| compound | case | method | remark | result |
|---|---|---|---|---|
| 2H-stacked WS2 (P63/mmc) in which nitrogen substitutes for 1.56% of the sulfur atoms (impurity density 5.7×10²⁰ cm⁻³) | bulk layered host at its undoped r2SCAN+rVV10 lattice constants, regularly spaced neutral dopants, without spin-orbit effects | LAK on r2SCAN+rVV10 geometries | the same calculation in HSE06 missed its lab check | m_opt,c of the pristine host under rigid-band hole doping to the same carrier concentration 0.882 m₀; m_opt,⊥c of the pristine host under rigid-band hole doping to the same carrier concentration 0.690 m₀ |
| ZnO:Hf (P63mc, [Hf] = 2.6×10²¹ cm⁻³, 6.25% of Zn sites) | periodic charge-neutral doping, pristine r2SCAN lattice constants, SOC not included | HSE06 on r2SCAN geometries | this method missed its lab check | m_opt,∥c (undoped host, RBA, matched electron concentration) 0.639 m₀; optical mass tensor component normal to c for undoped host bands rigidly filled to the same electron density 0.683 m₀ |
| Ta-doped InGaZnO4 (R3m, 25% of Zn sites substituted, 3.1×10²¹ cm⁻³) | crystalline, Ga and Zn in distinct layers, ordered neutral dopants, lattice constants fixed at pristine r2SCAN values, dopant site symmetry m, SOC neglected | TASK on r2SCAN geometries | the same calculation in HSE06 missed its lab check; another form is close in energy, and other methods may prefer it; dopant states pin the Fermi level, so the carrier count is an estimate | m_opt,∥c (undoped host, RBA, matched electron concentration) 1.05 m₀; optical mass tensor component normal to c for undoped host bands rigidly filled to the same electron density 0.623 m₀ |
| SnO2:As (P42/mnm, 4.17% of the Sn sublattice, [As] = 1.1×10²¹ cm⁻³) | periodic charge-neutral doping, pristine r2SCAN lattice constants, SOC not included | LAK on r2SCAN geometries | the same calculation in HSE06 missed its lab check | m_opt,∥c (undoped host, RBA, matched electron concentration) 0.358 m₀; optical mass tensor component normal to c for undoped host bands rigidly filled to the same electron density 0.439 m₀ |
| 4H-SiC (P63mc) with Ga on 1.56% of the Si sites (7.6×10²⁰ cm⁻³) | periodic array of neutral dopants, site beside 4 C (hexagonal), at the undoped r2SCAN lattice, site symmetry 3m, no spin-orbit coupling | r2SCAN | the same calculation in HSE06 missed its lab check; another form is close in energy, and other methods may prefer it | m_opt,c of the pristine host under rigid-band hole doping to the same carrier concentration 1.07 m₀; m_opt,⊥c of the pristine host under rigid-band hole doping to the same carrier concentration 1.12 m₀ |
| 2H-phase MoS2 (P63/mmc) with 12.5% substitution of Ta for Mo (dopant density 2.3×10²¹ cm⁻³) | bulk layered host at its undoped r2SCAN+rVV10 lattice constants, regularly spaced neutral dopants, without spin-orbit effects | TASK on r2SCAN+rVV10 geometries | the same calculation in HSE06 missed its lab check | m_opt,c of the pristine host under rigid-band hole doping to the same carrier concentration 1.17 m₀; m_opt,⊥c of the pristine host under rigid-band hole doping to the same carrier concentration 0.853 m₀ |
| Sb-doped InGaZnO4 (R3m, 11.1% of Zn sites substituted, 1.4×10²¹ cm⁻³) | crystal with separate Ga and Zn layers, neutral dopants in a periodic supercell, undoped r2SCAN lattice parameters, without SOC | TASK on r2SCAN geometries | the same calculation in HSE06 missed its lab check | m_opt,∥c (undoped host, RBA, matched electron concentration) 0.557 m₀; optical mass tensor component normal to c for undoped host bands rigidly filled to the same electron density 0.444 m₀ |
| Sc-doped InGaZnO4 (R3m, 25% of Zn sites substituted, 3.1×10²¹ cm⁻³) | crystal with separate Ga and Zn layers, neutral dopants in a periodic supercell, undoped r2SCAN lattice parameters, without SOC | TASK on r2SCAN geometries | the same calculation in HSE06 missed its lab check | m_opt,∥c (undoped host, RBA, matched electron concentration) 1.07 m₀; optical mass tensor component normal to c for undoped host bands rigidly filled to the same electron density 0.549 m₀ |
| Si3Ge in the P-4m2 structure with 1.56% substitution of Ge by In (1.9×10²⁰ cm⁻³) | ordered alloy phase, periodic dopants in the neutral charge state, undoped r2SCAN lattice vectors, spin-orbit effects omitted | r2SCAN | the same calculation in HSE06 missed its lab check | m_opt,c of the pristine host under rigid-band hole doping to the same carrier concentration 0.312 m₀; m_opt,⊥c of the pristine host under rigid-band hole doping to the same carrier concentration 0.317 m₀ |
| P6_3mc GaN with a substitutional Mg_Ga concentration of 9.2×10²⁰ cm⁻³ (2.08% of Ga sites) | periodic charge-neutral doping, pristine r2SCAN lattice constants, SOC not included | LAK on r2SCAN geometries | the same calculation in HSE06 missed its lab check | m_opt,c of the pristine host under rigid-band hole doping to the same carrier concentration 1.50 m₀; m_opt,⊥c of the pristine host under rigid-band hole doping to the same carrier concentration 1.46 m₀ |
| hexagonal SiC (4H, P6₃mc) containing 7.6×10²⁰ Al atoms/cm³ in place of 1.56% of the Si atoms | ordered array of neutral impurities on hexagonal (h) sites, 4 nearest-neighbor C, pure host's r2SCAN lattice, local symmetry 3m, spin-orbit coupling neglected | r2SCAN | the same calculation in HSE06 missed its lab check; another form is close in energy, and other methods may prefer it | m_opt,c of the pristine host under rigid-band hole doping to the same carrier concentration 1.07 m₀; m_opt,⊥c of the pristine host under rigid-band hole doping to the same carrier concentration 1.12 m₀ |
| SnO2 (P42/mnm) with Sb on 4.17% of the Sn sites (1.1×10²¹ cm⁻³) | periodic array of neutral dopants, at the undoped r2SCAN lattice, no spin-orbit coupling | HSE06 on r2SCAN geometries | this method missed its lab check | m_opt,∥c (undoped host, RBA, matched electron concentration) 0.338 m₀; optical mass tensor component normal to c for undoped host bands rigidly filled to the same electron density 0.416 m₀ |